gas-phase reaction InH3(OMe2) → InH3 + Me2O by a collision-limit estimate on CCSD(T)//PBE0-D3(BJ) (remark: not checked against measurements) -> maximum possible log10 k∞ at 200 °C, k∞ in s⁻¹ 9.8, maximum possible log10 k∞ at 300 °C, k∞ in s⁻¹ 10.9, maximum possible log10 k∞ at 400 °C, k∞ in s⁻¹ 11.7
antipolar orthorhombic ZrO<sub>2</sub> (space group Pbca) in which gadolinium and silicon substitute for 6.25% and 3.12% of the cations, respectively, and 1.56% of the oxygen sites are left empty to compensate, stress-free, one quasi-random Zr29Gd2SiO63 cell by LDA (remark: not checked against measurements) -> E − E_Pca2_1 -4.3 meV per formula unit
InGaZnO4 in P2/m, Ag on Ga's site, Ga and Zn ordered in rows, charge +1, spin 1/2, about Cs symmetry, nucleus: In with 6 O at 2.13 to 2.23 Å, 4.86 Å from the atom with the most spin, mean of 2 alike by DD-PBE0 on HSE06 geometries -> Voronoi spin population of the atom 0.000 electrons
amorphous phase of In-Ga-Zn-O with 1:3:2 cation stoichiometry, O atom (neighbours Ga at 1.83 Å (which has 4 O), Ga at 1.83 Å (5 O), Zn at 1.89 Å (4 O)), defect-free, quenched sample 4, 1 eV broadening, energy scale calibrated to ZnO's measured peak by r2SCAN with half a core hole (remark: not checked against measurements; a learned potential made the glass) -> O K-edge absorption cross section at the 1st of 2 peaks 1.38 Mb, maximum cross-section σ<sub>max</sub> of O K-edge absorption peak 2 of 2 0.89 Mb
monoclinic HfO2 in P21/c, Te on O's site, on the O site with 3 Hf neighbours at a mean 2.08 Å, net spin 1 μB at charge +1 and 0 μB at charge 0 by DD-r2SCAN (remark: it has rearranged away from the named sites; one charge is never the lowest (negative U); the host also self-traps holes; such barriers missed their lab check, and real ones can be far lower) -> E<sub>b</sub> (Marcus), hole capture, q = 0 0.93 eV
the gas-phase dissociative ionization e⁻ + BH(NH2) → B(NH2)⁺ + H + 2 e⁻ by PBE0-D3(BJ)//ωB97X-D3(BJ) (remark: not checked against measurements) -> thermodynamic threshold energy at 0 K 11.92 eV
MoF<sub>6</sub>/RuO<sub>2</sub>(110) adsorption system with a bare substrate, coverage 0.85 per nm², intact by vdW-DF2 (remark: the same calculation in r2SCAN+rVV10 missed its lab check; at best metastable, as a reacted form is lower in r2SCAN+rVV10) -> E<sub>ad</sub> (negative values indicate attraction to the surface) -1.73 eV
amorphous Si<sub>3</sub>N<sub>4</sub> surface with 4.3 NH<sub>2</sub> and 4.3 NH groups per nm², O atom (in C5HF6O2, which has no bond to the surface; bonded to C; accepting an H bond from N; one of 2 alike) of reacted hexafluoroacetylacetone (enol) (split into C5HF6O2 (with no bond to the surface) and H (on N)), coverage 0.86 per nm² by r2SCAN+rVV10 (remark: one small patch, and a learned potential made the glass; the surface is metastable, as it has a lower form; other products may be lower) -> length of the O–C bond 1.24 Å, H-bond distance as acceptor, measured to the H on the donor N 2.17 Å, height h above the top non-H atom of the adsorbate-free slab 0.4 Å
amorphous phase of In-Ga-Zn-O with 2:1:1 cation stoichiometry, O atom (neighbours Zn at 2.04 Å (which has 4 O), In at 2.18 Å (5 O), In at 2.20 Å (5 O), In at 2.25 Å (6 O)), defect-free, quenched sample 3, 1 eV broadening, energy scale calibrated to ZnO's measured peak by r2SCAN with half a core hole (remark: such values missed their lab check; a learned potential made the glass) -> oxygen K-edge photoabsorption onset (defined by σ reaching 0.25 Mb) 531.51 eV, intensity-weighted mean energy of the O K-edge absorption (528–548 eV) 538.27 eV, oxygen K-edge absorption peak energy (1st of 2 peaks) 533.7 eV, O K-edge absorption peak energy (2nd of 2 peaks) 538.4 eV
Sn⁺ + NH<sub>2</sub> + 2e⁻ product channel in the electron ionization of gas-phase Sn(NH<sub>2</sub>) by ωB97M-V//ωB97X-D3(BJ) (remark: not checked against measurements) -> thermodynamic threshold energy at 0 K 10.06 eV
clean Mo(110) surface, reaction [C5H7O2]* + Mo(PhEt)2 → [C5H7O2]Mo(PhEt)* + PhEt (Mo(PhEt)2 = bis(ethylbenzene)molybdenum) at a full inhibitor layer of acetylacetone (enol) (bound by Hacac → C5H7O2* + ½ H2; 3.3 per nm²), less one molecule per cell,, 1.54 nm² cell, gas at 10 Pa by transition-state theory on optB88-vdW//r2SCAN+rVV10 (remark: not checked against measurements; an upper limit; from a constrained structure, not a true saddle; with estimated vibrations) -> log10 of the first-order rate constant for reaction of the adsorbed species, in s⁻¹, at 250 °C -4.3
gas-phase reaction Nb(NtBu)(NEt2)3 → Nb(NtBu)(NHEt)(NEt2)2 + C2H4 by r2SCAN-D4//PBE0-D3(BJ) (remark: not checked against measurements) -> heat of reaction at 298 K (ΔH, negative if exothermic) 83.7 kJ mol⁻¹